Crystal	Space group	Case	Functional	Remark	Result
Mo2VTi2	R-3m	-	MACE-MPA-0 (machine-learned potential)	-	elastic stiffness constant C44 50.87 GPa; νH 0.378; longitudinal wave speed cL in a polycrystal 5.447 km/s; vt (polycrystal) 2.409 km/s; Debye temperature from elastic wave velocities 324.1 K
Al3ZnAg4La2	C222	-	r²SCAN	-	unit-cell parameter a 6.359 Å; unit-cell parameter b 6.360 Å; c-axis length 10.54 Å
(100)-oriented CaB2C2 surface	I4/mcm	5.3 Å film	DFT-LDA	-	theoretical min. direct gap 1.838 eV
LiRbTe	P4/nmm	barium at the rubidium position (Ba_Rb), 1 in 16	r2SCAN+D3(BJ)	doubtful: the moment doesn't fit the electron count, so bands are partly filled on this k-mesh	total spin magnetic moment of the cell 0.751 μB; largest local spin magnetic moment μ_spin 0.200 μB
AuAg	Pmma	(001) surface, 20.0 Å film	PBEsol+D3(BJ)	doubtful: it includes the strain energy of another functional's geometry	surface energy 1.7 J m-2
Nb3Ru5B2	P4/mbm	Cl substituting for B, 1 in 8	GGA-PBEsol	-	D(E) averaged from about 0.4 eV below to about 0.4 eV above EF 0.454 states/eV per atom
Ga2NiRuLa	P4/nmm	-	DFT-LDA	-	D(E) averaged from about 0.2 eV below to about 0.2 eV above EF 0.766 states/eV per atom
pentaniobium trisilicide	Fmmm	lead at the niobium position (Pb_Nb) (4-fold site), 1 in 20	mBEEF	-	D(E) averaged from about 0.4 eV below to about 0.4 eV above EF 0.439 states/eV per atom
ZnPd2Ti	I4/mmm	cadmium at the zinc position (Cd_Zn), 11.1% Cd	HSE	doubtful: the average over energy may be far from the value at the Fermi level itself, and can even change the other way	D(E) averaged from about 0.4 eV below to about 0.4 eV above EF 0.454 states/eV per atom
Al6Co5Ru	Cmmm	nickel at the cobalt position (Ni_Co) (site 3 of 3), 5% Ni	r²SCAN	-	D(E) averaged from about 0.4 eV below to about 0.4 eV above EF 0.293 states/eV per atom
Pd6ScY3Mg2	I4mm	-	GGA-PBEsol	-	atomic volume 19 Å^3/atom
Mo3NbS3Se5	Cm	bismuth at the sulfur position (Bi_S) (next to 2 Mo and 1 Nb), 1 in 6	PET-OMat-S (machine-learned potential)	doubtful: it includes the strain energy of another functional's geometry	substitution energy 2.1 eV
ordered Mg0.25Zn0.75Rh	R-3m	-	GGA-PBEsol	-	ΔEf -0.4 eV per atom
TaNb2Si6	C222	(001) surface, 13.1 Å film	r²SCAN	-	mean NN distance 2.567 Å; slab thickness between the outermost nuclei 11.03 Å; smallest interatomic separation 2.537 Å
ZnC2O4	P21/c	Ag substituting for Zn, 1 in 4	r2SCAN+D3(BJ)	-	substitution energy 3.6 eV
(110)-oriented W5Ta3 surface	P4/mmm	11.3 Å film	HSE	-	D(E) averaged from about 0.2 eV below to about 0.2 eV above EF 0.504 states/eV per atom